Calculated properties

PBEsol+U gives the (11-20) surface of barium osmium cobalt oxide (BaOsCoO6) (space group P312) (slab thickness = 7.6 Å) a highest spin moment of any atom of 2.793 Bohr magnetons. OFR2 gives Cd substituting for Ga (11-fold site) in CoGa2 (space group P21/m) (1 in 24) (remark: doubtful: it includes the strain energy of another functional's geometry) a substitution energy E_sub of 0.9 eV. GGA-PBEsol gives Sc4BBi2 (space group I4/mmm) a single-crystal elastic constant C33 of 167.6 GPa, a single-crystal elastic constant C44 of 17.75 GPa, an isotropic Poisson ratio (VRH) of 0.277, a vL (polycrystal) of 4.297 km/s, a transverse sound velocity vt of the polycrystalline aggregate of 2.385 km/s and an elastic Debye temperature θD of 281.5 K. r²SCAN predicts that the neutral arsenic vacancy (V(As)) (site 2 of 2) in Ga5NAs4 (space group Imm2) (supercell of 30 atoms) has a density of states N(E) averaged over approximately EF ± 0.4 eV of 0.109 states/eV per atom. HSE predicts that MgYAl intermetallic (space group P63/mmc) has a density of states N(E) averaged over approximately EF ± 0.2 eV of 0.252 states/eV per atom. vdW-DF2 gives the (11-20) surface of YNi2CuGa4 (space group R-3m) (8.1 Å film) a vacuum work function of 4.5 eV. MACE-MPA-0 (machine-learned potential) gives neutral niobium on the aluminum site (Nb(Al)) in aluminum niobium oxide (AlNbO4) (space group P2/c) (pure-element reservoirs, 48-atom supercell) a formation enthalpy of 0.3 eV. SevenNet-l3i5 (machine-learned potential) predicts that neutral germanium on the silicon site (Ge(Si)) (next to 4 Si) in SnGe2Si5 (space group P-42m) (pure-element reservoirs, 32-atom supercell) has a formation enthalpy of 0.0 eV. r²SCAN gives the (100) surface of Sr2ZnNAs (space group P21/m) (13.0 Å film) a surface energy of 0.6 J/m2. SevenNet-l3i5 (machine-learned potential) predicts that potassium strontium tin bromide (K2SrSnBr6) (space group R3) has a single-crystal elastic constant C44 of 8.24 GPa and an isotropic Poisson ratio (VRH) of 0.346. PET-OMat-S (machine-learned potential) predicts that the (101) surface of SrSc4Zn5 (space group P4/mmm) (10.0 Å film) has a surface energy of 1.1 J/m2. r2SCAN+rVV10 gives Ga6AlN7 (space group Cm) a calculated max. energy gap near EF of 2.474 eV and a calculated HOMO-LUMO energy gap ΔEHL of 2.474 eV. HSE gives Cd substituting for Ag in AgCuIn2Te4 (space group I-42m) (1 in 4) (remark: doubtful: it includes the strain energy of another functional's geometry) a substitution energy E_sub of 0.3 eV. MACE-MPA-0 (machine-learned potential) gives aluminum indium oxide (AlIn3O6) (space group Cm) a highest phonon frequency at q = 0 for the cell used in the calculation of 671.3 1/cm and a mixing energy relative to In2O3 and Al2O3 in the C2/m structure of 92.73 meV/atom. r²SCAN predicts that the (11-20) surface of rubidium rhodium fluoride (Rb2RhF6) (space group P-3m1) (slab thickness = 5.9 Å) has a surface energy of 0.3 J/m2. HISS gives the (10-11) surface of Pt2PdIn4 intermetallic (space group R-3m) (slab thickness = 3.6 Å) (remark: doubtful: it includes the strain energy of another functional's geometry) a surface energy of 0.8 J/m2.